DFT results

Mg-Hf co-doped wurtzite GaN with 8.33% Mg and 8.33% Hf on the cation sites, stress-free, one quasi-random Ga40Mg4Hf4N48 cell / r²SCAN (remark: not checked against measurements) / thickness-extensional coupling factor squared, k_t²: 3.9 %